DFT results

[DFT-LDA] Sb2ScAlO6 (R3m): effective mass of electrons = 0.45 m0